{"compound": "periclase (MgO)", "system": "boron–gallium complex (B_Mg–Ga_Mg), ground-state structure at each charge state q", "method": "DD-r²SCAN", "remark": "not checked against measurements", "relaxation volume for q = +2, E_F at the VBM [Å³]": 2.1, "trace of the relaxation volume tensor for q = +2, E_F at the CBM [Å³]": 22.9, "minimum dE_f/dε over defect orientations for biaxial tensile strain in the (001) plane, q = +2, E_F at the VBM [meV/%]": -40, "maximum dE_f/dε over defect orientations for biaxial tensile strain in the (001) plane, q = +2, E_F at the VBM [meV/%]": -21, "strain derivative of the defect formation energy for uniaxial stress along [110] (tensile strain positive), charge state +2, E_F at the VBM, minimum over defect orientations [meV/%]": -41, "maximum strain derivative of the defect formation energy over orientations, uniaxial tension along [110], charge state +2, Fermi level at the VBM [meV/%]": 21}